First-principles data

Ga₅Ir₂ (C2/c, monoclinic) by vdW-DF-cx => electronic density of states near the Fermi level (within about 0.4 eV) 0.186 states/eV per atom
AmP (R3̄m, rhombohedral) by r²SCAN (remark: not the ground state) => electronic density of states near the Fermi level (within about 0.4 eV) 1.635 states/eV per atom, maximum spin magnetic moment on a single atom 6.043 Bohr magnetons
Sn₂TaZrTe₈ (P2/m, monoclinic) by MS-B86bl => electronic density of states near the Fermi level (within about 0.4 eV) 0.447 states/eV per atom
Y6CP2S3 (C2/m) by r²SCAN => electronic density of states near the Fermi level (within about 0.4 eV) 0.249 states/eV per atom
Ni₃Fe₈Mn (Pmmm, orthorhombic), under 5 GPa pressure by r²SCAN => electronic density of states near the Fermi level (within about 0.4 eV) 0.639 states/eV per atom, spin polarization ratio near the Fermi energy -54.85 %, maximum spin magnetic moment on a single atom 3.459 Bohr magnetons
Pt5SSe4Te5 (P3m1) by N12 => electronic density of states near the Fermi level (within about 0.4 eV) 0.395 states/eV per atom
Cu2PbSeTe2 (Cmc21) by BEEF-vdW => electronic density of states near the Fermi level (within about 0.4 eV) 0.663 states/eV per atom
Nb7Rh6 (R-3m) by r²SCAN => electronic density of states near the Fermi level (within about 0.4 eV) 0.851 states/eV per atom
MnLa₂O₄ (I4/mmm, tetragonal) by DFT-LDA => electronic density of states near the Fermi level (within about 0.4 eV) 0.280 states/eV per atom, spin polarization ratio near the Fermi energy -50.84 %, maximum spin magnetic moment on a single atom 3.546 Bohr magnetons
GaCo₂BaAs (Cmme, orthorhombic), spin-paired calculation by r²SCAN => electronic density of states near the Fermi level (within about 0.4 eV) 0.638 states/eV per atom
ZrW4Se10 (P-3m1), on the lattice of ZrTi4Se10 by r2SCAN-L => electronic density of states near the Fermi level (within about 0.4 eV) 0.489 states/eV per atom
LaMn3O4 (Pm-3n) by HSE => electronic density of states near the Fermi level (within about 0.4 eV) 0.134 states/eV per atom, spin polarization ratio near the Fermi energy -71.41 %, Voigt–Reuss–Hill shear modulus 36.34 GPa, Hill Young's modulus E_H 100.3 GPa, single-crystal elastic constant C11 260.9 GPa, single-crystal elastic constant C12 77.71 GPa
FeB-type HfSi by PBEsol+SOC => electronic density of states near the Fermi level (within about 0.4 eV) 0.258 states/eV per atom
Al₆PtCoNb₄ (P3̄m1, trigonal), -2.4% equibiaxial strain in (0001) by r²SCAN => electronic density of states near the Fermi level (within about 0.4 eV) 0.542 states/eV per atom, strain energy per atom 19.28 meV atom⁻¹, direction-averaged in-plane stress σ_ip (positive for tension) -8.802 GPa
Hf2TiVO8 (Pmm2), at 3 GPa by r²SCAN => electronic density of states near the Fermi level (within about 0.4 eV) 0.133 states/eV per atom, spin polarization ratio near the Fermi energy 98.59 %, maximum spin magnetic moment on a single atom 1.021 Bohr magnetons
HfGa2-type Al₂Ti, under 5 GPa pressure by r²SCAN => electronic density of states near the Fermi level (within about 0.4 eV) 0.399 states/eV per atom